Q: What does r²SCAN give for SrPdZn2Sn in Imm2?
A: The electrons per atom (filled shells, Sn 5p) is 3.7 and the band centre from the Fermi level (filled shells, Sn 5p) is -2.53 eV.